At the LAK on r2SCAN geometries level, an In atom (neighbours O at 2.13, 2.17 and 2.17 Å; H at 2.04 Å; nearest metal Ga at 3.35 Å; 2.04 Å from the defect) with the most spin in its sphere at an O vacancy holding one H (charge 0; as H on metal; the missing O was bonded to 4 In; nearest metals In at 2.2 Å, In at 2.3 Å, In at 2.6 Å, In at 2.7 Å and Ga at 3.6 Å) in low-density amorphous InGaZnO4 (5.53 g/cm³) (remark: a learned potential made the glass; this form is never the stable one in HSE06) shows a s-projected atomic spin population (PAW sphere) of 0.205 electrons, a np↑ − np↓ within the atomic PAW sphere of 0.075 electrons and a d-orbital spin population in the atom's PAW sphere of 0.003 electrons.
At the r2SCAN with HSE06 band edges level, interstitial Cr in zinc-blende GaP (F-43m) (in the growth that favours it most, with chemical potentials relative to the elements of -0.19 eV for Cr) (remark: a lower state may be missing; not checked against measurements) shows a formation energy (charge +2, Fermi level at VBM) of 1.02 eV, a formation energy (charge +1, Fermi level at VBM) of 1.15 eV, a formation energy (charge 0, Fermi level at VBM) of 3.15 eV, a formation energy (charge -1, Fermi level at VBM) of 5.40 eV and a formation energy for EF in the middle of the band gap of 2.28 eV.
At the RPBE ΔSCF on r2SCAN+rVV10 geometries level, a surface Ti atom (bonded to 5 N, and to Co and C of the adsorbate; 0.3 Å above the adsorbate-free surface's top heavy atom) beside the adsorbed product of the step CoCp(CO)2 → Co(C5H5)(CO)* + CO* on clean TiN(100) (θ = 0.86 nm⁻²) (remark: its lab check passed, but had no case like this; its calibration, in a metal, may not carry over; the product may have lower forms) shows a Ti 2p3/2 BE (vs. EF, one-point calibration to experiment) of 455.06 eV.
According to rev-vdW-DF2, a bilayer of BiTeI (I-Bi-Te from the bottom) on BiTeI (Te-Bi-I from the bottom) in AbC AcB stacking (stacking written from the bottom layer up, anion sites capitalized) (remark: not checked against measurements) has a valence band edge referenced to the upper vacuum level of -5.694 eV and a CBM vs. vacuum (top surface) of -4.284 eV.
At the harmonic transition-state theory on optB88-vdW//rev-vdW-DF2 level, the elementary step NH3* + F* ⟶ NH2* + HF* on F-precovered Ru(0001) at 11.8 F per nm² (cell cross-section 1.02 nm^2) (remark: the same calculation in rev-vdW-DF2 missed its lab check on clean surfaces' barriers; an adsorbed state may be short-lived) shows a log₁₀(k_−1/s⁻¹), reverse step, per site with θ = 1 for each reacting adsorbate, T = 300 °C of 5.2.
According to DFT (r2SCAN), cleavage fracture on a (111) plane decorated with Sc_Co substitutional defects in cobalt disilicide (CoSi2) (Fm-3m) (fluorite-type structure, 2.05 Sc per nm² (1 per 4 primitive surface cells), charge-neutral cell, cleaved between atomic planes 1.53 Å apart, Si-terminated on both sides) has a rigid decohesion energy at an opening of 0.25 Å of 0.356 J/m², a rigid decohesion energy at an opening of 0.45 Å of 0.890 J/m², a rigid decohesion energy at an opening of 0.65 Å of 1.426 J/m², a rigid decohesion energy at an opening of 0.9 Å of 1.982 J/m², a rigid decohesion energy at an opening of 1.4 Å of 2.609 J/m² and a rigid decohesion energy at an opening of 2.2 Å of 2.887 J/m².
According to DFT (r2SCAN), diffusion of Ru along the fcc Rh Σ5 (310)[001] symmetric tilt GB (remark: this method missed its lab check) has a sum of migration energy along [001] and any defect formation energy of 1.49 eV.
At the hybrid DFT (HSE06) level, N on Si's site near the interface of nitrided SiO2 on Si(001) (7.6 Å into the Si from interface 1) (remark: one site in one model; this method missed its lab check) shows a +1/0 CTL with respect to the VBM of Si of 0.38 eV and a 0/-1 CTL with respect to the VBM of Si of 0.90 eV.
At the harmonic transition-state theory on rev-vdW-DF2 level, the reaction Ni(CH2CHCH2)2* → Ni(CH2CHCH2)* + CH2CHCH2* on Ni/Si-terminated NiSi(111) precovered with 7.8 Ni per nm² (1.16 nm² cell) (remark: this method missed its lab check on clean surfaces' barriers; the barrier may be far too high, as the path may not begin at the reactant's lowest pose; may be too fast, as any rise to the separated fragments isn't counted) shows a log10 of the reactive sticking coefficient at 300 °C of 0.0.
According to hybrid DFT (HSE06), interstitial Ag in Cu2O (Pn-3m) (remark: a lower state may be missing; a further charge may be stable; this method missed its lab check) has a highest stable charge q of 1 e and a lowest charge state that is stable of 0.00 e.
According to r2SCAN+rVV10//rev-vdW-DF2, the reaction SiBr(CH3)3* → SiBr(CH3)2* + CH3* on W(110) (remark: the same calculation in rev-vdW-DF2 missed its lab check; only an estimate, as no saddle converged; further bonds break past the saddle; the top lies below the separated reactants or products) has an activation energy from the adsorbed reactant of 0.48 eV and a transition-state energy relative to the gas-phase reactant of -0.41 eV.
According to RPBE//rev-vdW-DF2, OH adsorbed on Ir(111) precovered with 2.5 Me-amd per nm² (1.61 nm² cell, Me-amd: N,N'-dimethylacetamidinate) (remark: the same calculation in rev-vdW-DF2 missed its lab check on clean surfaces; the clean surface's cell may differ in width) has a coverage-induced change in adsorption energy from the clean surface (positive if weaker) of -0.14 eV.
According to DFT (r2SCAN), an O atom (bonded to 2 Ga and 1 Zn; to 3 Ga without the defect; 3.35 Å from the defect) at an O vacancy holding one H (charge +1; as H on metal; the missing O was bonded to 1 Ga and 2 Zn; nearest metals Zn at 1.6 Å, Zn at 1.9 Å, Ga at 2.8 Å, Ga at 3.2 Å and Ga at 3.4 Å) in a-GaZnO (Ga:Zn = 1:1) (remark: not checked against measurements; a learned potential made the glass; includes a lasting rearrangement of the glass; without the cell's charged background, about 0.2 eV higher per unit of positive charge; with the core hole its sign may differ) has an initial-state O 1s core-level binding energy shift relative to the O average in the defect-free film of 0.51 eV and an initial-state chemical shift of the O 1s XPS binding energy from the same atom's defect-free value of 0.19 eV.
At the DFT (r2SCAN) level, the 14 non-hydroxyl O atoms (those within 4 Å of the defect) at interstitial H (charge +1; as a hydroxyl; nearest metals Zn at 2.3 Å, Ga at 2.3 Å, Zn at 2.8 Å, Ga at 2.9 Å and Ga at 3.0 Å) in amorphous indium gallium zinc oxide with an atomic ratio of In:Ga:Zn = 1:3:2 (remark: not checked against measurements; a learned potential made the glass; includes a lasting rearrangement of the glass; without the cell's charged background, about 0.2 eV higher per unit of positive charge) shows an initial-state ⟨EB(defect) − EB(no defect)⟩ for the O 1s level of the same atoms of 0.09 eV.
According to DD-PBE0 on HSE06 geometries, the yttrium–strontium complex (Y_Hf–Sr_Hf) in ferroelectric orthorhombic hafnia (charge 0, spin 1/2, about C1 symmetry, nucleus: Hf with 7 O at 2.06 to 2.20 Å, 2.12 Å from the atom with the most spin) (remark: a lower, rearranged state exists; the electron may be partly the host's own) has a Voronoi spin population of the atom of -0.018 electrons.
At the HSE06-D3//r2SCAN+rVV10 level, W(NtBu)2(NMe2)2 adsorbed on Si(100)-(2×1), with one NH2 and one H on each dimer, and every NH2 on the same side of the row (not dissociated, surface concentration 0.42E14 cm-2) (remark: not checked against measurements) shows a ΔE_ads (negative means binding) of -0.86 eV.